Calculations on Mo in an interstitial position in ordered In$_{0.25}$Al$_{0.75}$As in P-43m (alloy with ordered site occupancies) with r²SCAN (remark: the spin is unsure; a lower state may be missing) yield a Mo local moment for q = +1 (PAW sphere) of 0.73 μ_B.